According to ωB97M-V//ωB97X-D3(BJ), gaseous PdS (name: palladium monosulfide) has a Pd 4d character of the vertically ionized orbital of 49 %, a S 3p character of the vertically ionized orbital of 37 %, a Pd 5s character of the vertically ionized orbital of 7 %, a fraction of the vertically ionized orbital outside the occupied free-atom shells of 7 % and an RMS radius of the vertically ionized orbital of 1.6 Å.